DFT results

Crystal & Symmetry & Case & Theory & Remark & Specific surface energy [J m-2] \\
\hline
Al4CdSb4S & #160 & (11-20) facet, 6.5 Å thick layer & mBEEF & doubtful: it includes the strain energy of another functional's geometry & 0.62 \\